We ran r2SCAN on Mg5Ni2Ga12 (Cmmm) and found that its free-carrier plasma energy without interband screening is 4.40 eV, its lowest principal unscreened plasma frequency is 4.22 eV, its lowest plasmon energy ħω_pl is 13.94 eV, its localised surface plasmon Q factor (−ε1/ε2) for 633 nm light is 0.39, its solar energy absorption of an opaque layer is 28 % and its visible light transmission (VLT) through a 10 nm film is 11 %.

When Zr₂PTe₂ (R3̄m, No. 166) is calculated with r2SCAN+rVV10, the free-carrier plasma energy without interband screening is 3.62 eV, the lowest principal unscreened plasma frequency is 1.93 eV, the lowest plasmon energy ħω_pl is 18.03 eV, the solar energy absorption of an opaque layer is 57 %, the visible light transmission (VLT) through a 10 nm film is 30 % and the spectral extent of optical hyperbolicity is 0.21 eV.

We ran r2SCAN on MoSi2-type Hf2Cu (I4/mmm) and found that its free-carrier plasma energy without interband screening is 3.58 eV, its lowest principal unscreened plasma frequency is 3.08 eV, its lowest plasmon energy ħω_pl is 15.96 eV, its solar energy absorption of an opaque layer is 43 %, its visible light transmission (VLT) through a 10 nm film is 22 % and its spectral extent of optical hyperbolicity is 0.00 eV.

When In₂BaGe (Cmcm, No. 63) is calculated with r2SCAN, the free-carrier plasma energy without interband screening is 3.08 eV, the lowest principal unscreened plasma frequency is 1.48 eV, the lowest plasmon energy ħω_pl is 10.79 eV, the solar energy absorption of an opaque layer is 44 %, the visible light transmission (VLT) through a 10 nm film is 20 % and the spectral extent of optical hyperbolicity is 0.00 eV.

We ran r2SCAN on MgCa₂Sr (P4/mmm, No. 123) and found that its free-carrier plasma energy without interband screening is 4.26 eV, its lowest principal unscreened plasma frequency is 4.16 eV, its lowest plasmon energy ħω_pl is 8.71 eV, its localised surface plasmon Q factor (−ε1/ε2) for 633 nm light is 1.8, its solar energy absorption of an opaque layer is 28 % and its visible light transmission (VLT) through a 10 nm film is 60 %.

When Bi₂AlSc₆ (P6̄2m, No. 189) is calculated with r2SCAN, the free-carrier plasma energy without interband screening is 1.61 eV, the lowest principal unscreened plasma frequency is 1.39 eV, the lowest plasmon energy ħω_pl is 13.67 eV, the solar energy absorption of an opaque layer is 54 %, the visible light transmission (VLT) through a 10 nm film is 36 % and the spectral extent of optical hyperbolicity is 0.00 eV.

We ran r2SCAN on InCo₄Y (F4̄3m, No. 216) and found that its free-carrier plasma energy without interband screening is 3.68 eV, its lowest plasmon energy ħω_pl is 14.30 eV, its solar energy absorption of an opaque layer is 41 %, its visible light transmission (VLT) through a 10 nm film is 21 % and its ⟨ε2^inter⟩ (800–2500 nm) is 41.

We ran r2SCAN on Ni2CuSn (Pmmn) and found that its free-carrier plasma energy without interband screening is 6.24 eV, its lowest principal unscreened plasma frequency is 5.02 eV, its lowest plasmon energy ħω_pl is 15.04 eV, its localised surface plasmon Q factor (−ε1/ε2) for 633 nm light is 0.25, its solar energy absorption of an opaque layer is 40 % and its visible light transmission (VLT) through a 10 nm film is 35 %.